DFT results

low-cristobalite SiO2(101) (single-silanol coverage: 4.9 nm⁻²), band of the O-H stretch of hydrogen-bonded OH bonded to Si (the 2nd highest in wavenumber of 3 such; one mode per cell) at the reacting site after the step O-H* + Si(nPr)(OMe)3 → O-Si(nPr)(OMe)2* + MeOH, 1.6 nm² surface cell by r2SCAN+rVV10 (remark: not checked against measurements; the product may have lower forms) → infrared intensity (per cell, field normal to the surface) 130 km/mol
otherwise clean Si(001)-(2×1) surface, band of the twist of SiH2 bonded to two Si (mixed with the motion of the slab's own bonds; one mode per cell) at the reacting site before the step SiH2* → Si* + H2(g) (bridging the two atoms of one dimer (Si and Si)), 2.4 nm² surface cell by GGA-PBEsol (remark: not checked against measurements) → infrared intensity (per cell, field normal to the surface) 0.0 km/mol